First-principles data

At the r2SCAN+rVV10 level, the reaction SiH2* → SiH* + H* (decomposition of an adsorbed fragment; the group's H moves to a surface Si atom that is bonded to its site) bridging neighbouring atoms of two dimers in one row (Si and Si) on otherwise clean Si(001)-2×1, with one C atom just under the site (2.36 nm² cell) (remark: not checked against measurements) shows a reaction energy (to the product, at the best site found) of -0.59 eV.
According to r²SCAN, an O atom (bonded to 1 In, 1 Ga and 1 Zn; 3.24 Å from the defect) at an O vacancy (charge 0; the missing O was bonded to 3 In and 1 Ga; nearest metals In at 1.9 Å, In at 2.0 Å, In at 2.5 Å, Ga at 2.5 Å and Ga at 2.9 Å) in amorphous InGaZnO4 (remark: not checked against measurements; a learned potential made the glass; with the core hole its sign may differ) has an initial-state O 1s binding-energy shift (relative to its element's mean in the defect-free film) of -0.23 eV and an initial-state O 1s binding-energy shift (relative to the same atom without the defect) of 0.15 eV.
According to rev-vdW-DF2, an adatom of Sn on free-standing monolayer 1T-SnSe2 (remark: depends on the cell's size; a carrier spreads over the cell; such values missed their lab check) has a transition level above valence band (+2/+1) of -0.20 eV, a transition level below conduction band (+2/+1) of 0.91 eV, a transition level relative to the vacuum level (+2/+1) of -6.37 eV, a transition level above valence band (+1/0) of 0.29 eV, a transition level below conduction band (+1/0) of 0.42 eV and a transition level relative to the vacuum level (+1/0) of -5.88 eV.
According to scalar-relativistic r2SCAN, the Re–Hg pair (neutral atoms, isolated) (lowest-energy spin-unrestricted solution found) has a net number of unpaired spins (2.8 Å apart) of 5.
At the HSE06 on r2SCAN geometries level, an O atom (bonded to 1 In and 2 Ga; to 2 In and 2 Ga without the defect; 3.33 Å from the defect) at an O vacancy (charge +2; the missing O was bonded to 2 In and 1 Ga; nearest metals In at 2.3 Å, In at 2.3 Å, Ga at 2.4 Å, Zn at 2.6 Å and Zn at 3.4 Å) in amorphous oxide with a metal composition of In:Ga:Zn = 4:2:3 (remark: such values missed their lab check; a learned potential made the glass) shows a quadrupole coupling C_Q of ¹⁷O of 6.13 MHz.
According to ωB97M(2)//PBE0-D3(BJ), the gas-phase reaction In(OiPr)3 → InH(OiPr)2 + Me2CO (remark: not checked against measurements) has a reaction enthalpy at 298 K of 74.8 kJ/mol.
According to rev-vdW-DF2, HI adsorbed on Ru/Si-terminated CsCl-type RuSi(110) has a zero-point energy change on adsorption of 0.03 eV, a net Bader charge on the adsorbate of 0.14 e, a work function change on adsorption (one adsorbate per 0.97 nm²) of -0.65 eV and a highest harmonic wavenumber of the adsorbate of 2018 cm-1.
According to PBEsol + Landauer transport, W-decorated Σ11 (113)[1-10] STGB of FCC Cu (solute in place of Cu, solute density per area 3.14 nm⁻²) (remark: the same calculation in r2SCAN missed its lab check on pure metals' clean boundaries; may not be converged) has a specific resistance added to the clean boundary's of 0.992 fΩ m², a specific resistance of 1.06 fΩ m², a mean electron reflection probability of 54.5 % and a Landauer conductance per area of 0.5161 ×10¹⁵ S/m².